Si₃₀C₁₀O₅₅H₃₀ model of organosilicate glass (SiCOH) with a methyl-to-silicon ratio of 1:3, one Kr atom, bottleneck of one cell, d(center–nearest atom) = 1.52 Å in the unperturbed host, guest–host d_min = 2.78 Å for Kr···H by r2SCAN on r2SCAN+rVV10 geometries (remark: not checked against measurements; the glass is a bond-switching model) => permeation barrier (highest point on the lowest-barrier path through the glass, relative to the free gas) 0.29 eV, overall diffusion barrier along the optimal minimum-energy path (MEP) through the glass, referenced to the lowest-energy site 0.34 eV
aqueous conversion of [MoO3Cl]⁻ (tetrahedral, singlet) to [MoO2Cl(OH)2(H2O)]⁻ (octahedral, singlet), H₂O(l) used to balance the equation by r2SCAN-D4/SMD//B3LYP-D4 with no outer waters (remark: not checked against measurements) => standard Gibbs free energy change at 25 °C 21.4 kJ mol⁻¹
Cu at the Σ17 (530)[001] symmetric tilt grain boundary in bcc Mo, 1.15 solute atoms per nm² by DFT-r2SCAN (remark: this method missed its lab check) => segregation energy at the most stable site, relative to the most stable site in bulk Mo (negative = bound) -0.93 eV
α-cristobalite SiO2(101) with 4.9 single silanols per nm², C atom (bonded to H and 3 C; one of 3 alike) of intact adsorbed La(iPrCp)3, coverage 0.61 per nm² by PBEsol ΔSCF on r2SCAN+rVV10 geometries (remark: its lab check passed, but had no case like this) => C 1s XPS peak position on a binding-energy scale zeroed at the adsorbate-free surface's vacuum level and calibrated with one measured line 290.12 eV
interstitial H in amorphous InGaZnO4, Fermi level at the conduction band minimum, against ½H2 by DFT-r2SCAN (remark: a learned potential made the glass; not checked against measurements) => SD of E_form over sites (charge state +1) 0.23 eV, intersite standard deviation of the energy of formation at charge -1 (hydride centres only at charge -1) 0.29 eV
pristine α-Al₂O₃(0001), surface Al atom (bonded to 3 O, and to O of the adsorbate; 0.3 Å above the adsorbate-free surface's top heavy atom) beside intact adsorbed SiMe3(OMe), surface coverage 0.73 nm⁻² by HSE06 ΔSCF on r2SCAN+rVV10 geometries (remark: its lab check passed, but had no case like this; its calibration, in a metal, may not carry over; at best metastable, as a reacted form is lower) => Al 2p3/2 XPS peak position on a binding-energy scale zeroed at the adsorbate-free surface's vacuum level and calibrated with one measured line 78.38 eV
amorphous InGaO_x (In/Ga = 1/5), In atom (bonded to 6 O; 3.95 Å from the defect) at an O vacancy holding one H (charge +1; as H on metal; the missing O was bonded to 3 Ga; nearest metals Ga at 1.8 Å, Ga at 2.2 Å, Ga at 2.3 Å, Ga at 2.8 Å and Ga at 3.4 Å) by LAK on r2SCAN geometries (remark: such values missed their lab check, which had only other elements; a learned potential made the glass; the sign means little, as η is near 1) => ¹¹⁵In NQCC (C_Q) -129 MHz
Ru₂Al₃ in I4/mmm, No. 139, off-center substitutional O at the Ru site by r2SCAN + defect scattering theory (remark: not checked against measurements) => direction-averaged residual resistivity per atomic percent in the dilute limit 42.3 μΩ cm per at.%, Δρ_0,a/c in the dilute limit 33.0 μΩ cm per at.%, c-axis residual resistivity per atomic percent in the dilute limit 61.0 μΩ cm per at.%
4H-SiC in P6₃mc, No. 186, B-for-C substitution, 4H, C(k) site, q = -1, defect concentration 1×10²⁰ cm⁻³, free-carrier scattering neglected, directionally averaged by HSE06 (partly with r2SCAN force constants) + T-matrix and Boltzmann transport (remark: the same calculation in r2SCAN missed its lab check on dopants that give free carriers; the change in the bonds probably reaches beyond the atoms calculated) => phonon thermal conductivity at 300 K with the defect's mass mismatch but unchanged force constants 471 W/(m·K)
B2 LuIr in Pm-3m, No. 221, DFT-r2SCAN optimised crystal structure by LAK => mean Fermi velocity v_F 6.85 ×10⁵ m/s
H at an interstitial site in amorphous In-Zn oxide (In:Zn = 1:2 at. ratio), model 6 (156 atoms/cell) by r2SCAN + transition-state theory (remark: a learned potential made the glass; the activation energy is too high, to judge by measurements) => defect diffusivity at 100 °C in charge state +1, as log10(D in cm²/s) -16.5, defect diffusivity at 200 °C in charge state +1, as log10(D in cm²/s) -13.2, defect diffusivity at 300 °C in charge state +1, as log10(D in cm²/s) -11.0, defect diffusivity at 400 °C in charge state +1, as log10(D in cm²/s) -9.4
amorphous HfO₂ bearing 6.7 OH per nm², with adsorbed Cr(CO)₆, non-dissociative adsorption, θ = 0.84 nm⁻² by r2SCAN+rVV10 (remark: one small patch, and a learned potential made the glass) => Bader net charge on the adsorbed molecule or its fragments -0.03 e, vacuum-level change caused by the adsorbate -0.03 eV